Formula & Symmetry & Functional & Result & experiment \\
\hline
B1 magnesium telluride & - & r2SCAN+rVV10 & density 4.85 g/cm³; atomization energy per atom 3.15 eV per atom & MgTe (phase not stated): cohesive energy = 132 kcal/mol (four-coordinate structure); MgTe (wurtzite, P63mc): density = 3.85 g/cm³ \\
V2Si4O13 & P1 & r2SCAN & density 2.31 g/cm³; energy relative to competing phases 32 meV per atom; atomization energy per atom 6.21 eV per atom & - \\
Sr7Cu6Ti6O17S6 & Immm & r2SCAN+U & density 5.01 g/cm³; energy relative to competing phases 34 meV per atom; D(E$_{F}$) 0.30 per eV per atom & - \\
Y$_{23}$Ir$_{20}$ & P-3m1, #164 & LDA & density 11.38 g/cm³; energy relative to competing phases 18 meV per atom; D(E$_{F}$) 0.23 per eV per atom & - \\